## Lu3Cu3SeS5 (space group P31m, No. 157)
r2SCAN+D4 results
volume per atom: 19.7 Å³/atom